First-principles data

r²SCAN predicts that CaNi4CuSi3 (space group Cmcm) has a net magnetic moment μ of 0.00 μB/atom.

HSE06 gives Zr₃Ni₄Sb₂As₂ (space group I4̄2m) a computed VBM–CBM gap of 0.77 eV.

r2SCAN+U predicts that Li₄CoO₃(O₂) (space group C2/m) has a V/N of 7.9 Å3/atom.

PBE predicts that ZrGa₄ (space group Cmmm) has a net magnetic moment μ of 0.00 μB/atom.

r²SCAN gives Li₂BaTiO₄ (space group Ama2) a heat of formation of -2.86 eV atom⁻¹.

r2SCAN+rVV10 predicts that NaH₂BCO₅ (space group P1̄) has a V/N of 9.0 Å3/atom.

r2SCAN+rVV10 predicts that Ni(NH₃)₂Br₂ (space group Imm2) has a maximum magnetic moment on an individual atom of 1.44 μ_B and a μ_0M of 0.00 T.

r2SCAN+U predicts that Sr2Fe2O5 (space group Pnma) has a maximum altermagnetic splitting ΔE_max of 0.07 eV, an average altermagnetic (AM) splitting of opposite-spin bands of 0.010 eV and an energy gain of the most stable altermagnetic configuration over the lowest non-altermagnetic one of 47.1 meV per magnetic atom.

PBE gives HoTiTa₃C₅ (space group R3m) (spin polarisation off) a heat of formation of -0.63 eV atom⁻¹.

In experiments on FeSO4 (Cmcm), the Néel temperature is 21 K (CrVO4 type). r2SCAN+U fit to orders, Monte Carlo predicts that alpha-iron(II) sulphate (space group Cmcm) has a Néel temperature from energy mapping of 19 K.

r²SCAN predicts that SrRuRhAs2 (space group I-4m2) has a crystallographic density D_x of 7.31 g/cm3, a cohesive energy per atom of 4.72 eV atom⁻¹ and a DOS at E_F of 0.358 per eV per atom.

r2SCAN, calibrated gives CuFeCl₆ (space group P2/m) (element: Fe) a Mössbauer isomer shift (IS) of iron-57 of 0.52 mm/s.